First-principles data

Formula; Space group; System; Functional; Remark; Result; experiment
AuGaTe2; P3m1; +2% biaxial strain in the (0001) plane; r2SCAN+D4; doubtful; mean Fermi velocity ⟨v_F⟩ 3.562 10⁵ m/s; -
hcp Ir; P63/mmc; at 15 GPa; PBEsol; doubtful; mean Fermi velocity ⟨v_F⟩ 5.704 10⁵ m/s; -
W2CoNi; P4/mmm; on the lattice of Fe2CoNi; PBE; doubtful; mean Fermi velocity ⟨v_F⟩ 2.769 10⁵ m/s; -
hexagonal MnTe; -; -0.5% uniaxial strain along [1-100]; PBE; -; "mean Fermi velocity ⟨v_F⟩ 2.914 10⁵ m/s; largest atomic spin magnetic moment 3.854 μ_B; elastic strain energy 0.122 meV/atom; σ (uniaxial, tension positive) -0.283 GPa"; unstrained MnTe (NiAs type, P63/mmc): ordered moment = 5 μB (for Mn)
NiSe; P42/mmc; -1.5% uniaxial strain along [001]; LDA; -; mean Fermi velocity ⟨v_F⟩ 2.048 10⁵ m/s; -
hcp W; -; -; r²SCAN; doubtful; mean Fermi velocity ⟨v_F⟩ 5.248 10⁵ m/s; -
CaCuOSe; Pmmm; on the lattice of CaCuOS; PBE+U; -; mean Fermi velocity ⟨v_F⟩ 5.552 10⁵ m/s; -
alpha-Ca; -; -; LDA; doubtful; mean Fermi velocity ⟨v_F⟩ 2.894 10⁵ m/s; -